NiAs-type MgSe, temperature: 300, mass of: Mg, mass: 50.9 | Boltzmann equation in r²SCAN, with Mg's mass set to 50.9 | wave-like tunneling fraction of the lattice thermal conductivity at 300 K from the Boltzmann transport equation in r2SCAN with the mass of one element altered 4.65 % | Γ_4ph/Γ_total of heat-carrying phonons at 300 K (r2SCAN, BTE, mass of one element changed) 15.2 % | mean free path Λ50 at which the normalized cumulative κ_lat reaches 0.5 (r²SCAN BTE, one element's mass modified, T = 300 K) 9.5 nm | κL along a at 300 K (BTE, r2SCAN, one element's mass modified) 3.76 W/(m·K) | b-axis lattice thermal conductivity at 300 K (BTE, r2SCAN) with the atomic mass of one element changed 3.76 W/(m·K) | lattice thermal conductivity along the c axis at 300 K (BTE, r2SCAN, one element's mass modified) 5.07 W/(m·K)
orthorhombic Al5Ru6Mo [Immm] | r²SCAN | total magnetic moment per atom 0.0 μB per atom